Simulation summary

Task: estimate the r²SCAN result for NiCo14Ir [P4/mmm].
Answer: electronic DOS in a window of about ±0.4 eV centered on the Fermi energy 0.805 states/eV per atom, spin polarisation near the Fermi level -65.47 % and maximum site-projected spin moment 2.002 Bohr magnetons

Q: What does WC give for substitutional cadmium on the silver site (site 2 of 4) in SnGa2Ag9 [P4/mmm] (site fraction 1/18) (remark: doubtful)?
A: The electronic DOS in a window of about ±0.4 eV centered on the Fermi energy is 0.306 states/eV per atom.

Q: What does optB88-vdW give for neutral interstitial hydrogen in CoScP [Pnma] (24-atom simulation cell)?
A: The electronic DOS in a window of about ±0.4 eV centered on the Fermi energy is 0.660 states/eV per atom.

Q: What does r²SCAN give for a substitutional germanium impurity in Ir (site fraction 1/27)?
A: The electronic DOS in a window of about ±0.4 eV centered on the Fermi energy is 0.879 states/eV per atom.

Q: What does GGA-PBEsol give for substitutional palladium on the copper site in GaCu2Pt5 [Pbam] (site fraction 1/8)?
A: The electronic DOS in a window of about ±0.4 eV centered on the Fermi energy is 0.673 states/eV per atom.

Task: estimate the r²SCAN+SOC result for TaIr2Ga [P4/mmm].
Answer: electronic DOS in a window of about ±0.4 eV centered on the Fermi energy 0.408 states/eV per atom

Q: What does r²SCAN give for a neutral Au vacancy in Sc5Rh2Au [Fmmm] (32-atom cell)?
A: The electronic DOS in a window of about ±0.4 eV centered on the Fermi energy is 0.884 states/eV per atom.

Task: estimate the LDA+SOC result for ZnPt5Ta4 [P4/mmm].
Answer: electronic DOS in a window of about ±0.4 eV centered on the Fermi energy 0.523 states/eV per atom

Q: What does MS-PBEl give for a neutral vacancy on the calcium sublattice in Al2Zn4Ca [I4/mmm] (28-atom simulation cell)?
A: The electronic DOS in a window of about ±0.4 eV centered on the Fermi energy is 0.331 states/eV per atom.

Task: estimate the HISS result for substitutional tungsten on the molybdenum site (next to 4 S and 2 Se) in VMo3S4Se4 [Imm2] (site fraction 1/6).
Answer: electronic DOS in a window of about ±0.4 eV centered on the Fermi energy 0.191 states/eV per atom

Task: estimate the GGA-PBEsol result for FeMnAs [F-43m].
Answer: electronic DOS in a window of about ±0.4 eV centered on the Fermi energy 0.714 states/eV per atom, spin polarisation near the Fermi level 94.64 % and maximum site-projected spin moment 2.377 Bohr magnetons
Experimentally, FeMnAs (Cu2Sb type, P4/nmm) has an ordered moment of 3.6 μB (for Mn, M(II) site, mainly Mn).

Task: estimate the LDA result for PdAu3Al [C2/m].
Answer: electronic DOS in a window of about ±0.4 eV centered on the Fermi energy 0.305 states/eV per atom

Q: What does OFR2 give for Ti2SiWC4 [Cm]?
A: The electronic DOS in a window of about ±0.4 eV centered on the Fermi energy is 0.297 states/eV per atom.

Task: estimate the HSEsol result for MoNbO4 [I-4m2].
Answer: electronic DOS in a window of about ±0.4 eV centered on the Fermi energy 0.212 states/eV per atom

Q: What does rev-vdW-DF2 give for Mo3NbS2Se6 [P-6m2]?
A: The electronic DOS in a window of about ±0.4 eV centered on the Fermi energy is 0.208 states/eV per atom.

Q: What does rev-vdW-DF2 give for a neutral vacancy on the phosphorus sublattice in ordered CaCuP0.5As0.5 [P-6m2] (24-atom simulation cell) (remark: doubtful)?
A: The electronic DOS in a window of about ±0.4 eV centered on the Fermi energy is 0.243 states/eV per atom.